DFT results

formula  system  functional  remark  Ga Bader charge [e]  total ligand charge from Bader analysis [e]  outward displacement of the Ga atom [angstrom]  shortest Ga-surface bond distance, d_min [angstrom]  number of remaining Ga–surface bonds
GaN(0001) with three Cl for every four top Ga atoms  top Ga atom (originally bonded to 3 N and 2 Cl) carrying 1 NMe2 (the surface has 1 Cl fewer), 1.05 nm² slab cell  r²SCAN+rVV10  the polar slab has an unscreened field  1.66  -0.43  0.10  1.97  3